DFT results

Within r2SCAN+rVV10, HCl-adsorbed GaN(10$\bar{1}$0) (surface density 2.0 HCl nm⁻², no preadsorbed species) (lateral cell area of 0.99 nm²) (remark: from a provisional projection) is found to have a ⟨ICOHP⟩ of Cl–Ga bonds, added Cl bound to 1 Ga of -6.81 eV and a mean BO(Cl–Ga) by ICOBI, added Cl bonded to 1 Ga of 0.85.